Q: What does derived from r2SCAN and from the RPA on formation and cohesion (on PBEsol's orbitals) give for LaPt (Cmcm)?
A: The RPA correction to the DFT formation energy is 0.16 eV atom⁻¹.

Q: What does derived from r2SCAN and from the RPA on formation and cohesion (on PBEsol's orbitals) give for rock-salt LaS?
A: The RPA correction to the DFT formation energy is 0.16 eV atom⁻¹.